When the cesium rubidium manganese iodide CsRbMnI6 in No. 216 is calculated with HSE06 hybrid DFT, the magnetic moment per atom is 0.3 μ_B/atom.